Calculated properties

Co1 F6 Sn1 Zn1 (P312); r²SCAN+U; field gradient Vzz (Zn): 1.29 ×10²¹ V/m²; field gradient's asymmetry (Zn): 0.00; quadrupole coupling size (Zn): 3.81 MHz; highest NQR line (Zn): 1.14 MHz; field gradient Vzz (Co): 9.58 ×10²¹ V/m²; field gradient's asymmetry (Co): 0.00